DFT results

## LiLuPdSn [F-43m, No. 216]
GGA-PBEsol results
bulk modulus B0: 97 GPa

## ordered W0.5Mo0.5Pt2 [P4/mmm, No. 123]
optB88-vdW results
bulk modulus B0: 260 GPa

## HfZr2S2Se2Te2 [Cm, No. 8]
rVV10 results
bulk modulus B0: 30 GPa

## TaNb2CN2 [Cm, No. 8]
PET-OMat-S (machine-learned potential) results
bulk modulus B0: 303 GPa

## MgSbAs [I2_12_12_1, No. 24]
HSE12s results
bulk modulus B0: 35 GPa

## Sc3VO6 [R3]
GGA-PBEsol results
bulk modulus B0: 195 GPa

## HfTiN2S [I4mm, No. 107]
AM05 results
bulk modulus B0: 136 GPa

## Ag3Cu2 [C2/m, No. 12]
EAM (force field) results
bulk modulus B0: 118 GPa

## YAu2 [I4/mmm, No. 139]
PET-OMAD-S (machine-learned potential) results
bulk modulus B0: 107 GPa

## Bi4SeTe5 [C2/m]
PET-OMat-S (machine-learned potential) results
bulk modulus B0: 20 GPa

## Li2InYSe4 [P2/m, No. 10]
GGA-PBEsol results
bulk modulus B0: 45 GPa

## MnIrRhSn [Pmmm, No. 47]
GGA-PBEsol results
remark: not the ground state
bulk modulus B0: 207 GPa

## KRbCrH5 [Pmmm, No. 47]
PET-OMat-S (machine-learned potential) results
remark: not the ground state
bulk modulus B0: 19 GPa

## Mo4GaC2As [P-6m2]
GGA-PBEsol results
bulk modulus B0: 216 GPa

## RuRh2Ag [P3m1, No. 156]
MACE-MPA-0 (machine-learned potential) results
bulk modulus B0: 193 GPa

## ordered Cd0.4Mg0.6S0.2Te0.8 [R3m, No. 160]
PET-MAD-S 1.6+D3(BJ) (machine-learned potential) results
bulk modulus B0: 40 GPa

## CuSbS [Pnma]
GGA-PBEsol results
bulk modulus B0: 66 GPa

## TiIr2Cu [I4/mmm, No. 139]
PET-OMat-S (machine-learned potential) results
bulk modulus B0: 222 GPa

## ordered Cd0.4Hg0.6Te [R3m, No. 160]
GGA-PBEsol results
bulk modulus B0: 42 GPa

## Ga2GeSe [I-42d, No. 122]
MACE-MPA-0+D3(BJ) (machine-learned potential) results
bulk modulus B0: 56 GPa

## Sc3InGa2N6 [P3m1, No. 156]
PET-OMAD-S (machine-learned potential) results
bulk modulus B0: 197 GPa

## Sn2Te2SeS [Pm]
GGA-PBEsol results
bulk modulus B0: 20 GPa

## Cs2KCo3Se6 [C2/m]
PET-OMat-S (machine-learned potential) results
bulk modulus B0: 45 GPa

## Au4H4SeS3 [Cm, No. 8]
HSE06+D3(BJ) results
bulk modulus B0: 25 GPa

## CoMn3Ni4 [P4/mmm, No. 123]
GGA-PBEsol results
remark: not the ground state
bulk modulus B0: 217 GPa

## ordered CaZn0.5Cd1.5GaAl [C2, No. 5]
PET-OMat-S (machine-learned potential) results
bulk modulus B0: 50 GPa

## HfAgNiAl [P6_3mc, No. 186]
GGA-PBEsol results
bulk modulus B0: 148 GPa

## GaAlBP3 [Imm2, No. 44]
PET-MAD-S 1.6 (machine-learned potential) results
bulk modulus B0: 101 GPa

## ordered Mg0.2Cd0.2Hg0.6Se [R3m, No. 160]
GGA-PBEsol results
bulk modulus B0: 50 GPa

## Ru3Al5 [I4mm, No. 107]
GGA-PBEsol results
bulk modulus B0: 169 GPa

## Nb4Ru3Al [P4/mmm, No. 123]
PET-OMAD-S (machine-learned potential) results
bulk modulus B0: 191 GPa

## LuInOSe2 [P4/nmm, No. 129]
MACE-MPA-0 (machine-learned potential) results
bulk modulus B0: 68 GPa